Calculated properties

## Zn3AlSb3 [Pmn21]
r2SCAN+rVV10 results
ρ: 5.47 g/cc
energy relative to the most stable decomposition products: 58 meV/atom
cohesive energy per atom: 2.50 eV/atom
D(EF): 0.09 per eV per atom

## V3AlBi [I4/mmm]
r2SCAN+rVV10 results
ρ: 7.32 g/cc
energy relative to the most stable decomposition products: 80 meV/atom
cohesive energy per atom: 4.35 eV/atom
D(EF): 0.51 per eV per atom

## Ir2SiO7 [I41/a]
r2SCAN+rVV10 results
ρ: 6.48 g/cc
energy relative to the most stable decomposition products: 184 meV/atom
cohesive energy per atom: 5.33 eV/atom

## NbV2O6 [Pca21]
r2SCAN+U results
ρ: 5.08 g/cc
energy relative to the most stable decomposition products: 7 meV/atom

## DyV8O12 [Imm2]
r2SCAN+U results
ρ: 5.36 g/cc
energy relative to the most stable decomposition products: 34 meV/atom

## Ag2HfSiO5 [Pm]
r²SCAN results
ρ: 7.04 g/cc
energy relative to the most stable decomposition products: 59 meV/atom
cohesive energy per atom: 5.73 eV/atom

## Sn2GeAs4 [I-4]
r2SCAN+rVV10 results
ρ: 5.58 g/cc
energy relative to the most stable decomposition products: 37 meV/atom
cohesive energy per atom: 3.36 eV/atom

## CdBeO2 [Pbca]
r²SCAN results
ρ: 6.31 g/cc
energy relative to the most stable decomposition products: 147 meV/atom
cohesive energy per atom: 4.61 eV/atom

## CoGaNbS4 [P-3m1]
r2SCAN+rVV10 results
ρ: 4.50 g/cc
energy relative to the most stable decomposition products: 159 meV/atom
cohesive energy per atom: 4.67 eV/atom
D(EF): 0.46 per eV per atom

## Nb3N4 [C2/m]
r²SCAN results
ρ: 6.91 g/cc
energy relative to the most stable decomposition products: 58 meV/atom
cohesive energy per atom: 6.65 eV/atom
D(EF): 0.25 per eV per atom

## Ta6IrAu [Pm-3]
r²SCAN results
ρ: 17.71 g/cc
energy relative to the most stable decomposition products: 30 meV/atom
cohesive energy per atom: 7.58 eV/atom
D(EF): 0.79 per eV per atom

## TaV2C2 [Fddd]
r²SCAN results
ρ: 9.07 g/cc
energy relative to the most stable decomposition products: 76 meV/atom
cohesive energy per atom: 7.09 eV/atom
D(EF): 0.57 per eV per atom